Calculations on AsAuC$_2$Mn$_4$(11-20) (space group P-6m2) (t$_{film}$ = 7.4 Å) with HSE06 hybrid DFT (remark: doubtful: it includes the strain energy of another functional's geometry) yield a γ$_{surf}$ of 1.06 J/m2.
Calculations on the (001) surface of Ca2PN3 (space group Cmce) (11.2 Å film) with DFT-LDA (remark: doubtful: it includes the strain energy of another functional's geometry) yield a γ$_{surf}$ of 1.37 J/m2.
In the lab, GaPtU (P-62m) shows a saturation moment per atom of 0.4 μB (Fe2P type, polycrystal, 4.2 K, spontaneous moment). With SOGGA, we obtain for GaPtU (space group P-62m) a total magnetic moment per atom of 0.66 Bohr magnetons per atom.
Calculations on HfTiSi4 (space group F222) with rVV10 yield a mean density of states in a window of roughly ±0.2 eV centred on E$_F$ of 0.343 states/eV per atom.